compound & symmetry & system & theory & result \\
\hline
orthorhombic Ir2RuWO8 & Cmm2 & neutral V_O (site 2 of 4), cell size N_atoms = 24 & r2SCAN meta-GGA & average outward movement of the atoms coordinating the defect site -0.144 Å; maximum host-atom displacement 0.226 Å \\
monoclinic Au3SrSi2(100) slab & C2/m & 7.3 Å thick layer & HISS & near-Fermi-level density of states (DOS, window half-width ≈ 0.2 eV) 0.310 states/eV per atom \\